Computed values

Formula	Space group	Case	Method	Remark	Electron mobility calculated with full electron–phonon matrix elements [cm²/Vs]
MoSe2	R3m, No. 160	carriers: electrons	full matrix elements in PBEsol, on HSE06's bands	not converged	450